HfZr2TiTe8 (space group P2/m), sheet, 1 layer; r2SCAN+SOC (remark: doubtful: it includes the strain energy of another functional's geometry); enthalpy of formation: -0.9 eV per atom
Ga2Al4As5Sb (space group R3); HSE06; calculated largest energy gap near the Fermi level: 1.454 eV; calculated highest occupied to lowest unoccupied eigenvalue gap: 1.454 eV
HfSnGe2O8 (space group C2/m), neutral Vac_{O} (next to 2 Ge and 1 Sn), supercell of 36 atoms; HSE06; calculated largest energy gap near the Fermi level: 3.190 eV; calculated highest occupied to lowest unoccupied eigenvalue gap: 3.190 eV
zincite (ZnO), Pd_{Zn}, 1 in every 18 substituted; HSE06 (remark: doubtful); calculated largest energy gap near the Fermi level: 1.016 eV; vs expt.: undoped ZnO (hexagonal, P63mc): band gap = 3.3 eV
cubic CoO (space group Fm-3m); PET-OMat-S (machine-learned potential); polycrystalline longitudinal elastic wave velocity v_l: 6.348 km s⁻¹; aggregate shear-wave velocity V_S: 3.305 km s⁻¹; Debye temperature derived from elastic moduli: 513.4 K; vs expt.: longitudinal speed of sound = 6.595 km/s (rock salt, single crystal, 303 K, Hill average from single-crystal constants, ultrasonic pulse), transverse speed of sound = 3.32 km/s (293 K), Debye temperature = 517 K (298 K, from elastic constants)
InSb2S4F, Ge_{Sb} (5-fold site) in a sheet, 1 in every 8 substituted; r2SCAN+D3(BJ)-ATM; net spin magnetization integrated over the cell: 1 Bohr magnetons; largest local spin magnetic moment μ_spin: 0.223 Bohr magnetons
Au12AgIn3 (space group Amm2); HSE06; average DOS within approximately ±0.4 eV of the Fermi level: 0.251 states/eV per atom
EuAl2Ge2 (space group P-3m1); PBEsol+U; average DOS within approximately ±0.4 eV of the Fermi level: 0.208 states/eV per atom; spin polarization near E_F: 27.48 %; largest local spin magnetic moment μ_spin: 6.715 Bohr magnetons
AgTeF6 (space group P-31c), Bi_{Te}, 1 in every 4 substituted; PBEsol; average DOS within approximately ±0.4 eV of the Fermi level: 0.186 states/eV per atom
Ca2PdAu (space group P4/mmm), Cd_{Ca}, 1 in every 16 substituted; r2SCAN; cell parameter a: 3.557 Å; unit-cell parameter c: 7.019 Å; avg. dopant–NN distance (14 neighbors): 3.205 Å; per-atom volume change ΔV/V_0: -1.267 %
(100) BaFeRhAs2 surface (space group I-4m2), 4.0 Å thick film; r2SCAN+rVV10; total magnetic moment per atom: 0.5 μ_B/atom
(100) Ca2MgNi2 surface (space group Immm), 12.4 Å thick film; r2SCAN; surface energy: 1.0 J/m²
Sc4Te3SeCl4 (space group Fmm2); LDA; average electron effective mass: 1.37 m0
Y6TaNbO14 (space group C2); MACE-MPA-0+D3(BJ) (machine-learned potential); G_H: 79.02 GPa; isotropic Young's modulus in the Voigt–Reuss–Hill (VRH) scheme: 200.0 GPa; ω_max(Γ) of the simulation cell: 834.1 cm-1; alloy formation enthalpy from the C2221 parent compounds Y3TaO7 and Y3NbO7: -0.984 meV/atom; Poisson's ratio (Voigt–Reuss–Hill average): 0.266; polycrystalline longitudinal elastic wave velocity v_l: 6.542 km s⁻¹
Co2Ge3O8 (space group C2/m), Al_{Ge} (site 2 of 2), 1 in every 6 substituted; r2SCAN (remark: doubtful: the run may have ended in a false, metastable or unconverged electronic or spin state); calculated largest energy gap near the Fermi level: 1.153 eV; calculated highest occupied to lowest unoccupied eigenvalue gap: 0.000 eV
CoPtZn2 (space group P4/mmm), Ni substituting for Zn, 1 in 16; r2SCAN; cell parameter a: 3.825 Å; unit-cell parameter c: 3.624 Å; avg. dopant–NN distance (12 neighbors): 2.631 Å; per-atom volume change ΔV/V_0: -0.491 %
TiS3 (space group P21/m), Zn substituting for Ti, 1 in 8; DD-r2SCANH; calculated largest energy gap near the Fermi level: 0.620 eV; calculated highest occupied to lowest unoccupied eigenvalue gap: 0.282 eV; vs expt.: undoped TiS3 (P21/m): band gap = 1.3 eV
FeAs4 (space group C2/m), S substituting for As (next to 3 As and 1 Fe), 1 in 24; rev-vdW-DF2 (remark: doubtful: it includes the strain energy of another functional's geometry); substitution energy E_sub: 0.2 eV
FeCo2NiB4 (space group Pm), Cr_{Fe}, 1 in every 4 substituted; r2SCAN; cell parameter a: 3.922 Å; unit-cell edge length b: 3.012 Å; unit-cell parameter c: 5.211 Å; avg. dopant–NN distance (7 neighbors): 2.127 Å; per-atom volume change ΔV/V_0: 0.789 %
Ni2AuIn2 (space group P3m1), Ag_{Ni} (next to 6 Au, 2 In and 3 Ni), 1 in every 12 substituted; PBEsol; average DOS within approximately ±0.4 eV of the Fermi level: 0.535 states/eV per atom
(100) NiCu3 surface (space group I4/mmm), 5.3 Å thick film; HISS; average DOS within approximately ±0.2 eV of the Fermi level: 0.212 states/eV per atom
(10-10) La3CoGa3Ge2 surface (space group P-62m), 6.2 Å thick film; r2SCAN; total magnetic moment per atom: 0.1 μ_B/atom
KBiSeTe (space group R3m), (11-20) surface, 6.6 Å film; GAM; IP: 4.3 eV
TaMoNiAl (space group F-43m), Re_{Mo}, 25% Re-doped; HLE17 (remark: doubtful: the average over energy may be far from the value at the Fermi level itself, and can even change the other way); average DOS within approximately ±0.4 eV of the Fermi level: 0.603 states/eV per atom